Calculated properties

- coherently strained Cu on Au(100): RPBE (remark: the same calculation in r2SCAN+rVV10 missed its lab check on wetting) energy per atom to add monolayer 1 from the unstrained bulk metal (negative if it wets) 0.30 eV, energy per atom to add monolayer 2 from the unstrained bulk metal 0.06 eV, energy per atom to add monolayer 3 from the unstrained bulk metal 0.04 eV, change in surface energy from the first monolayer, against the bulk metal 0.54 J/m², binding energy per atom of the first monolayer against free atoms (positive if bound) 2.74 eV, energy per atom to bury the first monolayer under the substrate's top layer -0.49 eV
- cubic Y2O3, silver replacing yttrium, Wyckoff 8a site, 6-fold coordinated by O, mean neighbour distance 2.28 Å: r2SCAN with HSE06 band edges (remark: less sure for a partly filled d or f shell; the host's gap may be too narrow) transition level above valence band (+2/+1) 0.84 eV, transition level below conduction band (+2/+1) 4.81 eV, transition level above valence band (+1/0) 1.27 eV, transition level below conduction band (+1/0) 4.39 eV, transition level above valence band (0/-1) 2.03 eV, transition level below conduction band (0/-1) 3.62 eV
- low-density amorphous InGaZnO4 (4.75 g/cm³), In atom (neighbours O at 2.10, 2.11, 2.12, 2.14 and 2.15 Å; nearest metal In at 3.09 Å), defect-free quenched configuration #7: LAK ΔSCF on r2SCAN geometries (remark: not checked against measurements; a learned potential made the glass) core-level In 3d binding-energy shift (relative to its element's mean in the defect-free film) -0.30 eV
- aqueous [Cu(NO2)(H2O)3], roughly tetrahedral, singlet, ligand bound by 1 N; ligand, in any protonation state: nitrite: B3LYP-D4/C-PCM with 12 explicit outer waters mean bond length from Cu to the ligand's N 1.941 Å, mean bond length from Cu to water 2.228 Å, number of hydrogen bonds donated to the outer waters 5, number of hydrogen bonds accepted from the outer waters 5
- *AlH(CH3)Cl → *AlHCl + *CH3 on the Al-terminated (110) facet of Al3Ta: RPBE//rev-vdW-DF2 (remark: this method puts whole depositions too far uphill) reaction energy (each species adsorbed separately) 0.58 eV
- a-InGaZnO (In:Ga:Zn = 4:2:3), O atom (bonded to 2 In and 2 Ga; 3.32 Å from the defect) at interstitial H (charge -1; as H on metal; nearest metals In at 1.8 Å, In at 2.2 Å, Zn at 2.4 Å, In at 2.5 Å and In at 3.1 Å): r2SCAN (remark: such values missed their lab check; a learned potential made the glass; usually not the lowest form at this charge) quadrupole coupling C_Q of ¹⁷O -2.19 MHz, field-gradient asymmetry η 0.38
- Zr_Nb point defect in R3c LiNbO3, located at the 180° domain wall with wall plane (11-20), Y wall, defect charge -1, fractional position (0, 0, 0) in the non-polar parent's rhombohedral cell, areal density one defect per 82 Å²: PBEsol on r2SCAN+rVV10 geometries (remark: not checked against measurements; uncorrected for its images' field, which can attract the wall) binding energy to the wall (positive if they attract) 0.058 eV, size of its energy difference between the two domains 0.003 eV
- reaction cyclo[CH(Si)CHCHCHCH]* → (Cp)* + Si* on Si-terminated PtSi(011) (axes b < a < c): optB88-vdW//rev-vdW-DF2 (remark: not checked against measurements) reaction energy (each species adsorbed separately) 0.31 eV